Simulation summary

La2NTe (P4/nmm, #129); HSE06; theoretical electronic band gap: 0.00 eV
WOI2Br2 (C2/m); r²SCAN+rVV10; theoretical electronic band gap: 0.00 eV
Li2NdErSe4 (P2/m); HSE06 (remark: 4f levels left out); theoretical electronic band gap: 2.22 eV
Li4Fe3TeO12 (P2, #3); HSE06; theoretical electronic band gap: 1.62 eV
K3Ag2CoF9 (P-1, #2); HSE06; theoretical electronic band gap: 0.65 eV
pyrite-type CdS2; HSE06; theoretical electronic band gap: 2.20 eV
Na2Au (I4/mcm, #140); r2SCAN; theoretical electronic band gap: 0.00 eV
RbNa2Bi (Pmmn, #59); r²SCAN+rVV10; theoretical electronic band gap: 0.27 eV
Cs2LiYAt6 (Fm-3m, #225); r²SCAN+rVV10; theoretical electronic band gap: 2.97 eV
TlCrPa2O8 (Cmmm, #65); HSE06; theoretical electronic band gap: 3.01 eV
Mn4AuSiC2 (P-6m2, #187); r2SCAN; theoretical electronic band gap: 0.00 eV
Ag2ZnFeF7 (Imma); HSE06; theoretical electronic band gap: 2.93 eV
AgZnCl3 (C2/c, #15); HSE06; theoretical electronic band gap: 3.76 eV
Li6USe6 (R-3m); HSE06; theoretical electronic band gap: 1.64 eV
C16H12N2O5Zn (P21, #4); r²SCAN+rVV10; theoretical electronic band gap: 2.93 eV
NaLiReF6 (P-31c, #163); HSE06; theoretical electronic band gap: 4.18 eV
CsKReS4 (P21/m); HSE06; theoretical electronic band gap: 0.59 eV
V2Se3 (P1, #1); HSE06; theoretical electronic band gap: 1.03 eV
BaLaMnO4 (I4mm, #107); HSE06; theoretical electronic band gap: 0.00 eV
HfZrCu2Ga2 (P-6m2, #187); r2SCAN; theoretical electronic band gap: 0.00 eV
BaPdIn2Si (I4mm, #107); HSE06; theoretical electronic band gap: 0.00 eV
Hf2VAuN (P4/mmm, #123); r2SCAN; theoretical electronic band gap: 0.00 eV
Na3Mg2TaO6 (C2/m, #12); HSE06; theoretical electronic band gap: 6.09 eV
CsIrNbO6 (Imma, #74); HSE06; theoretical electronic band gap: 1.37 eV
HgH2SCl2 (Cmc21, #36); HSE06; theoretical electronic band gap: 3.58 eV
ScAuGa5 (P4/mmm, #123); r2SCAN; theoretical electronic band gap: 0.00 eV
CsLi2Br3 (Immm, #71); HSE06; theoretical electronic band gap: 5.61 eV
Ca3Sb2 (Pnma, #62); HSE06; theoretical electronic band gap: 1.22 eV
RbLi2InBr6 (R-3, #148); HSE06; theoretical electronic band gap: 4.14 eV
KCo2Cr3S8 (C2/m, #12); HSE06; theoretical electronic band gap: 1.68 eV
Sr2GaSbS5 (Cmc21, #36); HSE06; theoretical electronic band gap: 2.06 eV
LaAg2IrO6 (P21/c, #14); HSE06; theoretical electronic band gap: 0.26 eV